Calculated properties

Within ωB97M-V/SMD//B3LYP-D4, the oxidation of the Si–Si bond in the silicon cluster model SiH(SiH$_{3}$)$_{2}$-SiH$_{3}$ by HO$_{2}$⁻ in aqueous solution (with 3 extra water molecules treated explicitly, 1 mol L⁻¹ etchant, oxidation via a multistep mechanism) (remark: this method missed its lab check; the change with temperature is unreliable) is found to have a Gibbs energy of activation at 80 °C taken as the largest increase from the reactants or any preceding minimum of 49.8 kJ mol⁻¹ and a log10 of the Eyring rate constant per bond (s⁻¹) at 80 °C and 1 M etchant of 5.5. Within LAK + Boltzmann transport with a constant mean free path, Hf$_{2}$S in P6$_{3}$/mmc (r2SCAN lattice parameters and atomic positions) (remark: the same calculation in r2SCAN missed its lab check) is found to have an apparent carrier concentration from the magnitude of the mean Hall coefficient at 295 K of 0.614 ×10²² cm⁻³ and a Hall mobility per nm of mean free path at 295 K of 4.03 cm² V⁻¹ s⁻¹. Within ωB97M-V//ωB97X-D3(BJ), the electron-induced breakup of a free Si(NH$_{3}$) molecule into atomic silicon, the NH$_{3}$⁺ cation and 2 outgoing electrons (remark: not checked against measurements) is found to have a thermodynamic threshold energy at 0 K of 11.02 eV. Within transition-state theory on optB88-vdW//r²SCAN+rVV10, bis(cyclopentadienyl)dihydridomolybdenum adsorbed on a full inhibitor layer of (dimethylamino)trimethylsilane (bound by SiMe3(NMe2) → SiC5H14N* + ½ H2; 2.0 per nm²), less one molecule per cell, on bare W(110) (1.48 nm² cell) (remark: not checked against measurements; with estimated vibrations) is found to have an Arrhenius activation energy of molecular desorption at 250 °C of 3.93 eV, a log10[k$_{des}$,mol (s⁻¹)] at 150 °C of -28.9, a log10[k$_{des}$,mol (s⁻¹)] at 250 °C of -19.9 and a log10[k$_{des}$,mol (s⁻¹)] at 350 °C of -13.9. The band of the Si-H stretch of SiH bonded to Ge and two Si (one mode per cell) at the reacting site after the step SiH2Cl2(g) → SiHCl2* + H* (at two bonded surface atoms (bare Ge and bare Ge)) on otherwise H-covered Si(110) (1.3 nm² cell) was studied in r²SCAN+rVV10 (remark: the product may have lower forms), where its harmonic vibrational wavenumber ν̃ equals 2161 cm^-1, its ν$_{anh}$ (Morse estimate) equals 2082 cm^-1 and its harmonic frequency with H replaced by D equals 1554 cm^-1. *CHCC → *CH + *C2 on the Si-terminated (10$\bar{1}$2) facet of TaSi$_{2}$ was studied in harmonic transition-state theory on RPBE//rev-vdW-DF2 (remark: the surface itself rearranges), where its decadic logarithm of the forward rate coefficient in s⁻¹ at 200 °C equals -2.0, its decadic logarithm of the forward rate coefficient in s⁻¹ at 300 °C equals 0.6 and its decadic logarithm of the forward rate coefficient in s⁻¹ at 400 °C equals 2.5. the gas-phase ion-pair formation e⁻ + cyclohexene → C6H9⁺ (SMILES [CH]1C=CCCC1) + H⁻ + e⁻ was studied in PBE0-D3(BJ)//ωB97X-D3(BJ) (remark: not checked against measurements), where its thermodynamic threshold energy at 0 K equals 9.75 eV. Within HSE06, Li on the Ga site complexed with Cl on the O site in β-Ga$_{2}$O$_{3}$ (energetically preferred configuration in each charge state) (remark: not checked against measurements) is found to have a relaxation volume ΔV$_{rel}$ of the +1 charge state, Fermi energy at the valence band edge of 10.9 Å^3 and a relaxation volume for q = +1, E$_{F}$ at the CBM of 18.3 Å^3. Pca2₁ Hf$_{0.5}$Zr$_{0.5}$O$_{2}$ with 6.25% Gd on cation sites and 3.12% F on anion sites (stress-free, Hf$_{15}$Zr$_{15}$Gd$_{2}$O$_{62}$F$_{2}$ SQS supercell, one configuration) was studied in r²SCAN+rVV10 (remark: not checked against measurements), where its unit-cell parameter a equals 5.274 Å, its b-axis lattice parameter equals 5.063 Å and its unit-cell parameter c equals 5.093 Å. An ordered monolayer of the thiol C12H26S (R-SH → RS* + ½ H2, R = dodecyl) on clean Ir(111) single-crystal surface (packing density 4.49 molecules/nm², 2 per supercell) was studied in rev-vdW-DF2 (remark: not checked against measurements), where its WF of the uncoated surface equals 5.78 eV. Within PBEsol, TaN(001)/a-Al$_{2}$O$_{3}$/TaN(001) stack with an interstitial O (1.9 angstrom from the electrode's outer atomic plane at interface no. 1, 8.0×10¹³ per square centimetre) (remark: one site in one model) is found to have a number of electrons the electrode gains from the defect, from Bader analysis of -1.14 and an atoms-in-molecules (AIM) net charge on the oxygen atom of -1.51 e. Within HSE06 on r²SCAN geometries, ZnO:Al (P6₃mc) with [Al] = 8.8×10²⁰ cm⁻³ (2.08% of Zn sites) (without spin-orbit coupling, periodic arrangement of neutral dopant atoms, undoped bulk r2SCAN cell dimensions) (remark: not checked against measurements) is found to have a penetration of the Fermi level into the conduction band of the impurity-free host with as many electrons in a uniform positive background of 1.038 eV. an isolated pair of neutral Ir atoms (lowest electronic state found, relative to the separate atoms) was studied in scalar-relativistic LDA (remark: not checked against measurements; lacks spin-orbit coupling, which matters here), where its energy relative to the separated atoms at R = 1.1 Å equals 181.9 eV, its energy relative to the separated atoms at R = 1.2 Å equals 108.0 eV, its energy relative to the separated atoms at R = 1.3 Å equals 62.67 eV, its energy relative to the separated atoms at R = 1.4 Å equals 34.82 eV, its energy relative to the separated atoms at R = 1.5 Å equals 17.77 eV and its energy relative to the separated atoms at R = 1.6 Å equals 7.410 eV. the reaction C6H6* → cyclo[CCHCHCHCHCH]* + H* on Si-terminated tetragonal MoSi2(112) was studied in harmonic transition-state theory on rev-vdW-DF2 (remark: this method missed its lab check on barriers), where its decadic logarithm of the forward rate coefficient in s⁻¹ at 200 °C equals 2.1, its decadic logarithm of the forward rate coefficient in s⁻¹ at 300 °C equals 4.3, its decadic logarithm of the forward rate coefficient in s⁻¹ at 400 °C equals 5.8, its log10 of the backward rate constant in site⁻¹ s⁻¹ at 300 °C and unit coverages equals -0.5 and its log10 γ at 300 °C, γ = reaction probability per gas-surface collision equals -5.6. the reaction CoH(PF3)4(g) + Al(C2H5)3(g) → CoAl(s) + 4 PF3(g) + 3 C2H4(g) + 2 H2(g) was studied in ωB97M(2) with measured sublimation enthalpies and rev-vdW-DF2's formation energy of the solid (remark: the same calculation in ωB97M-V missed its lab check), where its ΔH(298 K) of reaction equals 5.37 eV. Within optB88-vdW//rev-vdW-DF2, cleavage of chlorine from surface-bound AlHCl, with AlH and Cl both staying adsorbed, on Al$_{3}$Ti(110) terminated by aluminum (remark: this method puts whole depositions too far uphill) is found to have a reaction energy with each species adsorbed separately of 0.30 eV. An Al atom (in C2H5Al; bonded to C, and to 3 O of the surface) of reacted AlEt3 (split into C2H5Al (on O) and 2 × C2H5 (on Al)) on Al$_{2}$O$_{3}$(0001) (α phase, clean surface) (surface coverage 0.73 nm⁻²) was studied in r²SCAN on r²SCAN+rVV10 geometries (remark: other products may be lower), where its ground-state Bader charge of Al equals 2.38 e, its Bader charge of Al with the core hole (hole charge included) equals 2.60 e and its Bader electrons gained by the adsorbate upon core-hole creation (overestimates the charge transfer) equals 0.30. monoclinic (P21/c) HfO2 with Lu on 18.8% of the cation sites and compensating vacancies on 4.69% of the O sites (stress-free, one quasi-random Hf26Lu6O61 cell) was studied in LDA (remark: not checked against measurements), where its one third of the trace of the optical dielectric tensor equals 4.78. The band of the antisymmetric C-H stretch of CH3 bonded to N (the lower in wavenumber of 2 such; 9 modes per cell) at the reacting site after the step Si-H* + Hf(NMe2)4 → Si-Hf(NMe2)3* + HNMe2 on hydrogen-covered (100) face of Si$_{0.5}$Ge$_{0.5}$ (2×1 phase, one H bound to each dimer atom) (A$_{cell}$ = 1.2 nm²) was studied in rev-vdW-DF2 (remark: one random arrangement of the alloy; the product may have lower forms), where its harmonic band position averaged over modes with intensities as weights equals 2907 cm^-1. perovskite-phase CaZrO$_{3}$ ((001) film at +3% biaxial strain, space group Cc, pseudocubic axes a ≤ b) was studied in r²SCAN+rVV10 (remark: not checked against measurements), where its cell parameter a equals 4.119 Å, its unit cell parameter b equals 4.119 Å, its c-axis length equals 3.970 Å, its cell volume per formula unit equals 67.33 Å^3, its avg. ∠M–X–M (X = anion linking MX₆ octahedra) equals 147.1 degrees and its maximum deviation of the cell angles from 90° equals 1.5 degrees. Within LDA, perovskite SrHfO3 ((001) film at -1% biaxial strain, space group P21/m, pseudocubic axes a ≤ b) (remark: not checked against measurements) is found to have a cell parameter a of 3.996 Å, a unit cell parameter b of 3.996 Å, a c-axis length of 4.068 Å, a cell volume per formula unit of 64.96 Å^3, an avg. ∠M–X–M (X = anion linking MX₆ octahedra) of 155.1 degrees and a maximum deviation of the cell angles from 90° of 0.4 degrees. Within ωB97M(2)//PBE0-D3(BJ), the gas-phase reaction InMe2(acac) → InMe(acac) + Me (acac: acetylacetonato) (remark: not checked against measurements) is found to have a BDE at 298 K of 280.3 kJ mol⁻¹. a free-standing (011) film of 8 cation layers cut from polar orthorhombic (Pca21) ZrO2 (polar axis c, at -3% biaxial strain, with 1 × (OH⁻ added on the positive face and H⁺ added on the negative face) per 36 Å² cell) was studied in r²SCAN+rVV10 (remark: not checked against measurements; it may have no barrier to the lower form; only metastable), where its effective coordination number CN_eff for cation plane 7, starting from the surface with positive polarization charge equals 6.8 and its effective coordination number CN_eff for cation plane 8, starting from the surface with positive polarization charge equals 5.7. Within r²SCAN+rVV10, Co6 cluster on Ta(110) (lowest-energy flat-lying configuration) (remark: its magnetic state differs between methods) is found to have a d$_{min}$(Co-Co) in the cluster of 2.41 Å, a shortest distance to a surface Ta atom of 2.40 Å, a Q$_{Bader}$ of the cluster of -2.43 e, a μ$_{spin}$(cluster), Hirshfeld of 10.5 μB and an E$_{adh}$, frozen free-cluster reference (positive = bound) of 17.86 eV.